gallium aluminum nitride (GaAlN$_2$) [R3m], -1% [11$\bar{2}$0] uniaxial strain
functional: DFT (PBEsol)
average volume per atom: 10.9 Å3/atom

L12 PdAu$_3$
functional: PET-OMat-S (machine-learned potential)
average volume per atom: 17.2 Å3/atom

calcium cadmium zinc selenide (CaCd$_2$ZnSe$_4$) [R3m], at 2 GPa
functional: HSE06 hybrid DFT
lowest optical phonon frequency at Γ (imaginary shown as negative): 12.35 cm-1

GaGeP [P3m1], under +3% shear between [0001] and [11$\bar{2}$0]
functional: Hartree-Fock+SOC
calculated band gap: 6.39 eV

POBr [P4/nmm]
functional: DD-RSH-CAM
calculated band gap: 1.60 eV

intermetallic HfTi$_2$Fe$_3$Al$_6$ [Imm2]
functional: r2SCAN meta-GGA
remark: doubtful
directional harmonic mean hole mass ⟨1/m$_h$*⟩⁻¹: 0.748 mₑ

VTiCN [I4$_1$md]
functional: optB88-vdW
calculated band gap: 0.00 eV

ZnHg$_3$TeSe$_3$ [Cm]
functional: Stillinger-Weber (force field)
average volume per atom: 28.1 Å3/atom

barium cobalt carbide (BaCo$_2$C$_2$) [I4/mmm]
functional: DFT (PBEsol)
second-order elastic constant C$_{33}$: 220.3 GPa
second-order elastic constant C$_{44}$: 55.45 GPa
Poisson's ratio (Voigt–Reuss–Hill average): 0.246
longitudinal acoustic velocity (polycrystalline average): 6.023 km s⁻¹
aggregate shear-wave velocity V$_S$: 3.494 km s⁻¹
Debye characteristic temperature from elastic data: 491.3 K

Co6Zn3Si2Ge [Cmmm], +2% biaxial strain in the (001) plane
functional: SevenNet-0 (machine-learned potential)
average volume per atom: 11.7 Å3/atom

intermetallic CaZr$_2$Ir$_2$ [I4/mmm]
functional: DFT (PBEsol)
remark: without LO-TO splitting
ω$_{max}$(Γ): 238 cm-1

intermetallic Cd$_3$Pt$_4$Ag [I4/mmm]
functional: r2SCAN meta-GGA
formation enthalpy: -0.31 eV per atom

NaLiCa2AsP [Pmm2], 1 + 1 superlattice
functional: DFT (PBEsol)
formation enthalpy: -0.89 eV per atom

strontium calcium telluride (Sr$_4$CaTe$_5$) [I4/mmm]
functional: WC
calculated band gap: 1.62 eV

Hg4SSeTe2 [I-42m]
functional: vdW-DF3-opt1
formation enthalpy: -0.10 eV per atom

BaSr3S4 [P4/mmm]
functional: HSE06 hybrid DFT
calculated lowest direct bandgap: 3.201 eV

barium indate [I$\bar{4}$2m]
functional: r2SCAN+D3(BJ)
orientationally averaged electronic relative permittivity ε$_r$,∞: 4.141
directionally averaged long-wavelength refractive index: 2.035
signed birefringence (n$_ε$ − n$_ω$): -0.033

tetragonal SrCuO$_2$, +2.25% [100] uniaxial strain
functional: HSEsol
calculated band gap: 0.00 eV
observed: unstrained SrCuO2 (phase not stated): optical gap 1.8 eV (charge-transfer gap)

bismuth copper oxytelluride [P4/nmm]
functional: r2SCAN meta-GGA
remark: without LO-TO splitting
ω$_{max}$(Γ): 378 cm-1

KNaSbH [P3m1]
functional: DFT (PBEsol)
ε(0): 13.0

GaAl$_2$PAs$_2$ [P3m1], biaxial ε$_∥$ = +1.2%, (0001) plane
functional: r2SCAN meta-GGA
cell length a: 4.011 Å
length of lattice vector c: 9.648 Å
density ρ: 3.761 g/cm^3
average distance from each atom to its closest neighbor: 2.424 Å
shortest P–neighbor distance in the first coordination shell: 2.376 Å
largest P–ligand distance in the first coordination shell: 2.426 Å

SiGeO$_4$ [Cc]
functional: r2SCAN0
calculated band gap: 7.82 eV

intermetallic MoMn$_2$Al [Fm$\bar{3}$m], under biaxial strain of -4.5% in the (001) plane, other dimensions fixed
functional: DFT (PBEsol)
remark: without LO-TO splitting
ω$_{max}$(Γ): 424 cm-1

Bi$_2$AsN [P4/mmm], lattice parameters set to Y$_2$AsN values
functional: DFT (PBEsol)
average distance from each atom to its closest neighbor: 2.679 Å
mean bond length between the Bi site and its 6 nearest neighbours: 2.685 Å